When Mg2Y2ZnAu3 (I4mm) is calculated with DFT-r2SCAN (remark: without LO-TO splitting), the highest optical phonon frequency at Γ is 234 cm⁻¹. When TaTiZnGa (I-4m2) is calculated with PET-MAD-S 1.6 (machine-learned potential) (remark: without LO-TO splitting), the highest optical phonon frequency at Γ is 264 cm⁻¹. We ran DFT-HSE06 on K2GeMoN4 (I-4) (remark: without LO-TO splitting) and found that its highest optical phonon frequency at Γ is 1063 cm⁻¹. When LuScIn4S8 (C2/m) is calculated with DFT-PBEsol (remark: without LO-TO splitting), the highest optical phonon frequency at Γ is 295 cm⁻¹.